## Ru adatom on the mixed Al/Ru-terminated Ru2Al3(110) surface (Os2Al3 structure), ideal cut
DFT-r2SCAN results
remark: not checked against measurements; its lowest form is Ru on Al's site plus Al adatom; uses lower magnetic states in which it wasn't relaxed; this ideal face wouldn't be stable in equilibrium
Vineyard attempt frequency (across [-110]): 6.6 THz
magnitude of the saddle's imaginary frequency (across [-110]): 2.1 THz

## isolated system of one neutral vanadium atom and one neutral lanthanum atom, lowest electronic state found, head-on collision, by centre-of-mass energy
scalar-relativistic CCSD(T) results
remark: not checked against measurements; less sure, as one determinant describes the pair poorly
distance of closest approach (at 1 eV): 1.842 Å
distance of closest approach (at 3 eV): 1.744 Å

## Sr-doped m-Hf0.5Zr0.5O2 (P21/c), 3.12 cat% Sr, with 1.56% compensating O vacancies, clamped to the polar phase's (001) plane at -1% biaxial strain, in its own lowest orientation, one quasi-random Zr16Hf15SrO63 cell
r2SCAN+rVV10 results
mean Born effective charge of Sr: 2.68 e
mean Born effective charge of Hf: 5.16 e
mean Born effective charge of Zr: 5.23 e
mean Born effective charge of O: -2.60 e

## a-InGaZnO4 obtained at a quenching rate of 270 K ps⁻¹, O atom (bonded to 2 In and 2 Zn; 3.88 Å from the defect) at interstitial H (charge -1; as a hydroxyl; nearest metals In at 2.5 Å, In at 2.5 Å, In at 2.8 Å, Zn at 2.8 Å and In at 3.0 Å)
DFT-r2SCAN results
remark: not checked against measurements; a learned potential made the glass; metals trap two of the electrons, and in HSE06 such forms are almost never as stable as charge +1; without the cell's charged background, about 0.2 eV higher per unit of positive charge; with the core hole its sign may differ
initial-state O 1s binding-energy shift (relative to its element's mean in the defect-free film): -0.17 eV
initial-state O 1s binding-energy shift (relative to the same atom without the defect): -0.09 eV

## o-HfO2 (Pca2₁, polar), clamped to the polar phase's (011) plane at +3% biaxial strain, in its own lowest orientation
DFT-r2SCAN results
remark: not checked against measurements
theoretical band gap: 5.05 eV

## GaSb (#216), Cd substituting for Ga at the (110) antiphase boundary, charge -1
r2SCAN (VASP) results
Bader charge of Cd (on the site nearest the fault plane): 0.2 e
shortest Cd-Ga distance (on the site nearest the fault plane): 2.508 Å
displacement of Cd off its site (on the site nearest the fault plane): 0.04 Å
Bader charge of Cd (far from the fault): 0.3 e
shortest Cd-Sb distance (far from the fault): 2.752 Å
displacement of Cd off its site (far from the fault): 0.01 Å

## TiN (Fm-3m), step along [011] on the (100) surface, unreconstructed, one layer high, from the vicinal (5 -1 1) surface with terraces 7.4 Å wide, lowest-energy edge termination in PBEsol at midway chemical potentials, whose least coordinated atom is N with 3 neighbours, with 0.5 more N atoms per period than the crystal and its terraces would have
DFT-PBEsol results
remark: such dipoles came out smaller than the few measured ones
step dipole moment per period (positive if it lowers the work function): -0.614 D

## the aqueous cleavage of the Si-O bond of Si(CH3)3-OSi(OH)3 (a cluster model of a silylated oxide or low-k film) by H2O2 (keeping its O-O bond), 3 further explicit waters, etchant at 1 mol/L, associative path
r2SCAN-D4/SMD//B3LYP-D4 results
remark: this method missed its lab check
Gibbs energy barrier at 25 °C (largest rise from the reactants or any minimum reached first): 124.7 kJ/mol
log10 of the Eyring rate per bond in s⁻¹ (25 °C, 1 mol/L of etchant): -9.1

## gas-phase reaction SnH3(OMe) → SnH2 + MeOH
CCSD(T)//PBE0-D3(BJ) results
remark: not checked against measurements
activation enthalpy at 298 K (one step): 191.2 kJ/mol

## free-standing brookite TiO2(100) slab with 6 cation layers, indexed on a 9.2 × 5.4 × 5.1 Å cell, with 1 × (O added as a peroxide) on each face per 28 Å² cell
r2SCAN+rVV10 results
remark: the same calculation in HSE06 missed its lab check; the k-mesh can miss a band edge
ionisation energy (from the bulk band edge, mean of both faces): 8.10 eV

## the gas-phase insertion AlH(CH3)2 + SiCl2 → AlH(SiCl2CH3)(CH3)
ωB97X-D3(BJ) results
Al-C distance (broken bond, in the product): 3.78 Å
Al-C Mayer bond order (broken bond, in the product): 0.00
Al-Si distance (new bond in the product): 2.44 Å
Al-Si Mayer bond order (new bond in the product): 0.84
Si-C distance (new bond in the product): 1.86 Å
Si-C Mayer bond order (new bond in the product): 1.16

## bare Ru(0001), reaction [C4H11O3P]* + Ru(dmbd)(CO)3 → [C4H11O3P]Ru(dmbd)(CO)2* + CO (Ru(dmbd)(CO)3 = tricarbonyl(2,3-dimethylbutadiene)ruthenium) at a full inhibitor layer of butylphosphonic acid (bound by BuPO3H2 → PC4H10O3* + ½ H2; 5.7 per nm²), 1.57 nm² cell, gas at 10 Pa
transition-state theory on optB88-vdW//r2SCAN+rVV10 results
remark: not checked against measurements; from a constrained structure, not a true saddle; the reference layer relaxed to a lower form; with estimated vibrations
log10 of the rate constant of the reaction from the adsorbed state in s⁻¹ (250 °C): -56.5

## tetragonal SnP
RPBE + Boltzmann transport results
remark: the same calculation in r2SCAN missed its lab check
phonon-limited resistivity at 373 K (along a): 9.80 μΩ cm
phonon-limited resistivity at 373 K (along c): 87.8 μΩ cm
phonon-limited resistivity at 373 K (averaged over directions): 13.9 μΩ cm

## the gas-phase dissociative electron attachment e⁻ + HfCp2Br2 → HfCp2Br⁻ + Br
PBE0-D3(BJ)//ωB97X-D3(BJ) results
remark: not checked against measurements
thermochemical threshold energy at 0 K: 3.46 eV

## amorphous Ga-Zn mixed oxide with a molar Ga-to-Zn ratio of 2:1, O atom (bonded to 1 Ga and 3 Zn; 3.37 Å from the defect) at interstitial H (charge +1; as a hydroxyl; nearest metals Ga at 2.4 Å, Ga at 2.5 Å, Zn at 2.8 Å, Zn at 2.9 Å and Zn at 3.3 Å)
DFT-r2SCAN results
remark: not checked against measurements; a learned potential made the glass; includes a lasting rearrangement of the glass; without the cell's charged background, about 0.2 eV higher per unit of positive charge; with the core hole its sign may differ
initial-state O 1s binding-energy shift (relative to its element's mean in the defect-free film): -0.70 eV
initial-state O 1s binding-energy shift (relative to the same atom without the defect): 0.03 eV

## TiF4* → TiF3* + F* on Si-terminated C54-TiSi2(111) with 17.6 Ti/nm² preadsorbed, 1.36 nm² cell
rev-vdW-DF2 results
remark: the saddle has no imaginary mode on a rigid slab
Ti-F distance in the transition state (breaking bond): 2.21 Å
net Bader charge on the adsorbate in the transition state: -1.83 e
zero-point correction to the forward barrier: -0.01 eV

## one nitrogen atom incorporated on the cobalt sublattice of CoSi at 0.1 Å below the Co/Si-terminated (100) face, N relaxes off the site
BEEF-vdW on rescaled rev-vdW-DF2 geometries results
remark: the same calculation in rev-vdW-DF2 missed its lab check on pure metals
segregation energy (from the like site 4.3 Å deep, negative if this site is favored): -2.95 eV

## amorphous InGaZnO_x (In/Ga/Zn molar ratio 2/1/2), Zn atom (bonded to 3 O; to 4 O without the defect; 2.58 Å from the defect) at an O vacancy (charge 0; the missing O was bonded to 2 In and 2 Zn; nearest metals In at 2.0 Å, In at 2.2 Å, Zn at 2.6 Å, Zn at 3.1 Å and In at 3.7 Å)
DFT-r2SCAN results
remark: not checked against measurements; a learned potential made the glass; it may ionize in a larger cell; with the core hole its sign may differ
initial-state Zn 1s binding-energy shift (relative to its element's mean in the defect-free film): 0.79 eV
initial-state Zn 1s binding-energy shift (relative to the same atom without the defect): 0.74 eV

## amorphous SiO2 with 4.1 OH/nm², reaction O-H* + HfCp(NMe2)3 → O-Hf(C5H5)(NMe2)2* + HNMe2 (HfCp(NMe2)3 = (cyclopentadienyl)tris(dimethylamido)hafnium) at a full inhibitor layer of 2,2,6,6-tetramethyl-3,5-heptanedione (enol) (bound by Hthd + OH* → C11H19O2* + H2O; 1.4 per nm²), 1.45 nm² cell, gas at 10 Pa
transition-state theory on HSE06-D3(BJ)//r2SCAN+rVV10 results
remark: not checked against measurements; one patch of a glass that a learned potential made; the reference layer relaxed to a lower form; the slab has a lower form; with estimated vibrations
Arrhenius activation energy of the reaction from the adsorbed state (250 °C): 1.45 eV
log10 of the rate constant of the reaction from the adsorbed state in s⁻¹ (250 °C): -4.4
log10 of the reverse rate constant in s⁻¹ (250 °C): 9.8
log10 of the reaction probability per collision (250 °C): -15.7

## gas-phase reaction Zr(vinyl)(NMe2)3 → ZrH(NMe2)3 + C2H2
ωB97M(2)//PBE0-D3(BJ) results
remark: not checked against measurements
reaction enthalpy at 298 K: 174.4 kJ/mol

## gas-phase dissociative electron attachment e⁻ + c-C5HF7 → C5HF6 (SMILES F[C]1C(F)=CC(F)(F)C1(F)F) + F⁻, parent molecule: 1,3,3,4,4,5,5-heptafluorocyclopentene
PBE0-D3(BJ)//ωB97X-D3(BJ) results
remark: not checked against measurements
thermochemical threshold energy at 0 K: 1.04 eV

## initially bare Cu(110), after adsorbing 22.3 H per nm², 0.72 nm² cell
rev-vdW-DF2//r2SCAN+rVV10 results
remark: r2SCAN+rVV10 missed its lab check on level shifts
work function: 5.80 eV
change in work function from the unmodified surface: 1.07 eV

## isolated system of one neutral beryllium atom and one neutral ruthenium atom, lowest electronic state found, relative to the separate atoms
scalar-relativistic r2SCAN results
remark: not checked against measurements
interaction energy (0.4 Å apart): 724.9 eV
interaction energy (0.45 Å apart): 520.6 eV
interaction energy (0.5 Å apart): 382.9 eV
interaction energy (0.6 Å apart): 219.2 eV
interaction energy (0.7 Å apart): 130.4 eV
interaction energy (0.8 Å apart): 77.87 eV

## N on O's site in amorphous In-Zn oxide (In:Zn = 1:3), at an O site originally bonded to Zn at 1.92 Å, Zn at 2.15 Å, In at 2.17 Å, In at 2.43 Å, Fermi level at the conduction band minimum, against ½N2 and ½O2
DD-PBE0 results
remark: a learned potential made the glass; not checked against measurements, and a related check on crystals missed; one site in one model; includes a lasting rearrangement of the glass
formation energy (charge -1): 3.61 eV